Crystal  Space group  Theory  Formation enthalpy [eV atom⁻¹]
Ni2 Sn1 Tb2  P4/mbm  r2SCAN meta-GGA  -0.60
Ge1 Mn6 N2 Zn1  P4/mmm  r2SCAN meta-GGA  -0.38